* adsorbed H atom on PtSi(011) with Si termination, axes b < a < c, the most weakly bound atom of an adsorbed layer of 10.1 H atoms/nm² (8 per cell), with the others left on the surface, most stable site: rev-vdW-DF2 (remark: metastable, as a structure with two adatoms bonded lies lower) H height above the topmost atoms of the clean surface 0.72 Å, H–Pt NN distance 1.63 Å, distance d_H–H to the nearest neighbouring H of the overlayer 2.84 Å, atoms-in-molecules (AIM) charge of hydrogen -0.08 e
* interstitial H in the subsurface of Sc-terminated ScSi(010), axes c < a < b, the most weakly bound atom of an adsorbed layer of 10.3 H atoms/nm² (6 per cell), with the others left on the surface, most stable site up to 2.15 Å deep: rev-vdW-DF2 H height above the topmost atoms of the clean surface -1.81 Å, H–Si NN distance 1.86 Å, H–Sc NN distance 1.99 Å, distance d_H–H to the nearest neighbouring H of the overlayer 3.42 Å, atoms-in-molecules (AIM) charge of hydrogen -0.63 e